Simulation summary

scalar-relativistic r2SCAN run on P–Zn pair (neutral atoms, isolated), lowest state found, V(r)/(Z_1Z_2e²/4πε_0r) (remark: not checked against measurements) finished: screening function at r = 1.8 Å = 0.000273, screening function at r = 2 Å = -1.48e-05, screening function at r = 2.2 Å = -0.000158
scalar-relativistic r2SCAN run on an isolated pair of neutral N and Au atoms, lowest electronic state found, the interaction energy over the bare nuclei's repulsion (remark: not checked against measurements) finished: screening function at r = 0.5 Å = 0.0538, screening function at r = 0.6 Å = 0.0355, screening function at r = 0.7 Å = 0.0232, screening function at r = 0.8 Å = 0.0153, screening function at r = 0.9 Å = 0.0101, screening function at r = 1 Å = 0.00659
scalar-relativistic r2SCAN run on an isolated pair of neutral F and As atoms, lowest electronic state found, the interaction energy over the bare nuclei's repulsion (remark: not checked against measurements) finished: screening function at r = 0.15 Å = 0.348, screening function at r = 0.2 Å = 0.267, screening function at r = 0.25 Å = 0.214, screening function at r = 0.3 Å = 0.170, screening function at r = 0.35 Å = 0.134, screening function at r = 0.4 Å = 0.107
scalar-relativistic r2SCAN run on B–Mg pair (neutral atoms, isolated), lowest state found, V(r)/(Z_1Z_2e²/4πε_0r) (remark: not checked against measurements) finished: screening function at r = 2.2 Å = -0.00211
scalar-relativistic r2SCAN run on Zn–Hg pair (neutral atoms, isolated), lowest state found, V(r)/(Z_1Z_2e²/4πε_0r) (remark: not checked against measurements) finished: screening function at r = 0.35 Å = 0.0847, screening function at r = 0.4 Å = 0.0662, screening function at r = 0.45 Å = 0.0526, screening function at r = 0.5 Å = 0.0420, screening function at r = 0.6 Å = 0.0265, screening function at r = 0.7 Å = 0.0172
scalar-relativistic r2SCAN run on K–Sc pair (neutral atoms, isolated), lowest state found, V(r)/(Z_1Z_2e²/4πε_0r) (remark: not checked against measurements) finished: screening function at r = 1.1 Å = 0.0119, screening function at r = 1.2 Å = 0.00901, screening function at r = 1.3 Å = 0.00687, screening function at r = 1.4 Å = 0.00519, screening function at r = 1.5 Å = 0.00390, screening function at r = 1.6 Å = 0.00291
scalar-relativistic r2SCAN run on an isolated pair of neutral Si and Pt atoms, lowest electronic state found, the interaction energy over the bare nuclei's repulsion (remark: not checked against measurements) finished: screening function at r = 0.25 Å = 0.162, screening function at r = 0.3 Å = 0.124, screening function at r = 0.35 Å = 0.0973, screening function at r = 0.4 Å = 0.0774, screening function at r = 0.45 Å = 0.0618, screening function at r = 0.5 Å = 0.0497
scalar-relativistic r2SCAN run on Ca–Sr pair (neutral atoms, isolated), lowest state found, V(r)/(Z_1Z_2e²/4πε_0r) (remark: not checked against measurements) finished: screening function at r = 3.25 Å = 7.12e-05, screening function at r = 3.5 Å = 4.36e-05, screening function at r = 3.75 Å = -2.59e-05, screening function at r = 4 Å = -6.97e-05
scalar-relativistic r2SCAN run on F–Ba pair (neutral atoms, isolated), lowest state found, V(r)/(Z_1Z_2e²/4πε_0r) (remark: not checked against measurements) finished: screening function at r = 1.8 Å = -0.00123
scalar-relativistic r2SCAN run on He–Rb pair (neutral atoms, isolated), lowest state found, V(r)/(Z_1Z_2e²/4πε_0r) (remark: not checked against measurements) finished: screening function at r = 2.2 Å = 0.000987, screening function at r = 2.4 Å = 0.000630, screening function at r = 2.6 Å = 0.000444, screening function at r = 2.8 Å = 0.000342, screening function at r = 3 Å = 0.000279, screening function at r = 3.25 Å = 0.000224
scalar-relativistic r2SCAN run on an isolated pair of neutral Al and V atoms, lowest electronic state found, the interaction energy over the bare nuclei's repulsion (remark: not checked against measurements) finished: screening function at r = 0.45 Å = 0.0918, screening function at r = 0.5 Å = 0.0752, screening function at r = 0.6 Å = 0.0531, screening function at r = 0.7 Å = 0.0398
scalar-relativistic r2SCAN run on Si–Ta pair (neutral atoms, isolated), lowest state found, V(r)/(Z_1Z_2e²/4πε_0r) (remark: not checked against measurements) finished: screening function at r = 0.6 Å = 0.0323, screening function at r = 0.7 Å = 0.0221, screening function at r = 0.8 Å = 0.0157
scalar-relativistic r2SCAN run on S–Co pair (neutral atoms, isolated), lowest state found, V(r)/(Z_1Z_2e²/4πε_0r) (remark: not checked against measurements; r2SCAN's free Co atom has a configuration that isn't the lowest in CCSD(T)) finished: screening function at r = 1.4 Å = 0.00108, screening function at r = 1.5 Å = 0.000222, screening function at r = 1.6 Å = -0.000390, screening function at r = 1.8 Å = -0.00107
scalar-relativistic r2SCAN run on Cr–Ta pair (neutral atoms, isolated), lowest state found, V(r)/(Z_1Z_2e²/4πε_0r) (remark: not checked against measurements; lacks spin-orbit coupling, which matters here) finished: screening function at r = 1.6 Å = 9.85e-05, screening function at r = 1.8 Å = -8.99e-05, screening function at r = 2 Å = -0.000140
scalar-relativistic r2SCAN run on Ne–As pair (neutral atoms, isolated), lowest state found, V(r)/(Z_1Z_2e²/4πε_0r) (remark: not checked against measurements) finished: screening function at r = 0.15 Å = 0.346, screening function at r = 0.2 Å = 0.266, screening function at r = 0.25 Å = 0.213, screening function at r = 0.3 Å = 0.168, screening function at r = 0.35 Å = 0.133, screening function at r = 0.4 Å = 0.106
scalar-relativistic r2SCAN run on C–Ba pair (neutral atoms, isolated), lowest state found, V(r)/(Z_1Z_2e²/4πε_0r) (remark: not checked against measurements) finished: screening function at r = 0.15 Å = 0.337, screening function at r = 0.2 Å = 0.258, screening function at r = 0.25 Å = 0.200, screening function at r = 0.3 Å = 0.158, screening function at r = 0.35 Å = 0.128, screening function at r = 0.4 Å = 0.106
scalar-relativistic r2SCAN run on Zn–Hf pair (neutral atoms, isolated), lowest state found, V(r)/(Z_1Z_2e²/4πε_0r) (remark: not checked against measurements) finished: screening function at r = 0.8 Å = 0.0109, screening function at r = 0.9 Å = 0.00729
scalar-relativistic r2SCAN run on Xe–Pt pair (neutral atoms, isolated), lowest state found, V(r)/(Z_1Z_2e²/4πε_0r) (remark: not checked against measurements; lacks spin-orbit coupling, which matters here) finished: screening function at r = 2 Å = 7.04e-05, screening function at r = 2.2 Å = -9.53e-08, screening function at r = 2.4 Å = -1.99e-05
scalar-relativistic r2SCAN run on an isolated pair of neutral B and Tc atoms, lowest electronic state found, the interaction energy over the bare nuclei's repulsion (remark: not checked against measurements) finished: screening function at r = 0.125 Å = 0.400, screening function at r = 0.15 Å = 0.347, screening function at r = 0.2 Å = 0.272, screening function at r = 0.25 Å = 0.220, screening function at r = 0.3 Å = 0.176, screening function at r = 0.35 Å = 0.140
scalar-relativistic r2SCAN run on an isolated pair of neutral Zn and Os atoms, lowest electronic state found, the interaction energy over the bare nuclei's repulsion (remark: not checked against measurements; lacks spin-orbit coupling, which matters here) finished: screening function at r = 1 Å = 0.00499, screening function at r = 1.1 Å = 0.00342, screening function at r = 1.2 Å = 0.00235, screening function at r = 1.3 Å = 0.00163, screening function at r = 1.4 Å = 0.00113, screening function at r = 1.5 Å = 0.000765
scalar-relativistic r2SCAN run on Mg–Au pair (neutral atoms, isolated), lowest state found, V(r)/(Z_1Z_2e²/4πε_0r) (remark: not checked against measurements) finished: screening function at r = 0.25 Å = 0.164, screening function at r = 0.3 Å = 0.126, screening function at r = 0.35 Å = 0.0991, screening function at r = 0.4 Å = 0.0792, screening function at r = 0.45 Å = 0.0638, screening function at r = 0.5 Å = 0.0515
scalar-relativistic r2SCAN run on Br–Ru pair (neutral atoms, isolated), lowest state found, V(r)/(Z_1Z_2e²/4πε_0r) (remark: not checked against measurements) finished: screening function at r = 0.7 Å = 0.0231, screening function at r = 0.8 Å = 0.0164, screening function at r = 0.9 Å = 0.0116, screening function at r = 1 Å = 0.00810, screening function at r = 1.1 Å = 0.00555, screening function at r = 1.2 Å = 0.00379
scalar-relativistic r2SCAN run on Co–In pair (neutral atoms, isolated), lowest state found, V(r)/(Z_1Z_2e²/4πε_0r) (remark: not checked against measurements; r2SCAN's free Co atom has a configuration that isn't the lowest in CCSD(T)) finished: screening function at r = 1.6 Å = 0.000803, screening function at r = 1.8 Å = 0.000265, screening function at r = 2 Å = -1.17e-05, screening function at r = 2.2 Å = -0.000172
scalar-relativistic r2SCAN run on Sr–Pd pair (neutral atoms, isolated), lowest state found, V(r)/(Z_1Z_2e²/4πε_0r) (remark: not checked against measurements) finished: screening function at r = 0.7 Å = 0.0241, screening function at r = 0.8 Å = 0.0167, screening function at r = 0.9 Å = 0.0113, screening function at r = 1 Å = 0.00759, screening function at r = 1.1 Å = 0.00514, screening function at r = 1.2 Å = 0.00349
scalar-relativistic r2SCAN run on Cr–Re pair (neutral atoms, isolated), lowest state found, V(r)/(Z_1Z_2e²/4πε_0r) (remark: not checked against measurements) finished: screening function at r = 0.7 Å = 0.0182, screening function at r = 0.8 Å = 0.0116, screening function at r = 0.9 Å = 0.00745
scalar-relativistic r2SCAN run on H–Li pair (neutral atoms, isolated), lowest state found, V(r)/(Z_1Z_2e²/4πε_0r) (remark: not checked against measurements) finished: screening function at r = 0.25 Å = 0.377, screening function at r = 0.3 Å = 0.331, screening function at r = 0.35 Å = 0.296, screening function at r = 0.4 Å = 0.268, screening function at r = 0.45 Å = 0.242, screening function at r = 0.5 Å = 0.215
scalar-relativistic r2SCAN run on an isolated pair of neutral Mo and Xe atoms, lowest electronic state found, the interaction energy over the bare nuclei's repulsion (remark: not checked against measurements) finished: screening function at r = 2.4 Å = 0.000123, screening function at r = 2.6 Å = 6.4e-05, screening function at r = 2.8 Å = 3.27e-05, screening function at r = 3 Å = 1.59e-05, screening function at r = 3.25 Å = 5.28e-06, screening function at r = 3.5 Å = 2.87e-07
scalar-relativistic r2SCAN run on an isolated pair of neutral N and Os atoms, lowest electronic state found, the interaction energy over the bare nuclei's repulsion (remark: not checked against measurements; lacks spin-orbit coupling, which matters here) finished: screening function at r = 1.4 Å = -0.000669, screening function at r = 1.5 Å = -0.00105
scalar-relativistic r2SCAN run on Zr–Lu pair (neutral atoms, isolated), lowest state found, V(r)/(Z_1Z_2e²/4πε_0r) (remark: not checked against measurements; r2SCAN's free Zr atom has a configuration that isn't the lowest in CCSD(T)) finished: screening function at r = 1.8 Å = 0.000187, screening function at r = 2 Å = 3.41e-05, screening function at r = 2.2 Å = -4.09e-05, screening function at r = 2.4 Å = -9.15e-05
scalar-relativistic r2SCAN run on N–Hg pair (neutral atoms, isolated), lowest state found, V(r)/(Z_1Z_2e²/4πε_0r) (remark: not checked against measurements) finished: screening function at r = 0.5 Å = 0.0547, screening function at r = 0.6 Å = 0.0364, screening function at r = 0.7 Å = 0.0243, screening function at r = 0.8 Å = 0.0164, screening function at r = 0.9 Å = 0.0112, screening function at r = 1 Å = 0.00769
scalar-relativistic r2SCAN run on Cr–Fe pair (neutral atoms, isolated), lowest state found, V(r)/(Z_1Z_2e²/4πε_0r) (remark: not checked against measurements) finished: screening function at r = 0.5 Å = 0.0598, screening function at r = 0.6 Å = 0.0358, screening function at r = 0.7 Å = 0.0222, screening function at r = 0.8 Å = 0.0143, screening function at r = 0.9 Å = 0.00921, screening function at r = 1 Å = 0.00582
scalar-relativistic r2SCAN run on Ti–Rh pair (neutral atoms, isolated), lowest state found, V(r)/(Z_1Z_2e²/4πε_0r) (remark: not checked against measurements; r2SCAN's free Ti atom has a configuration that isn't the lowest in CCSD(T)) finished: screening function at r = 1.5 Å = 0.000206, screening function at r = 1.6 Å = -0.000160, screening function at r = 1.8 Å = -0.000525